| crystal | space group | case | method | energy of formation [eV] |
|---|---|---|---|---|
| In₄SbSe₃ | No. 139 | neutral Sb_Se center (site 2 of 2), 32 atoms per supercell, pure elements as reference | PET-MAD-S 1.6 (machine-learned potential) | 1.04 |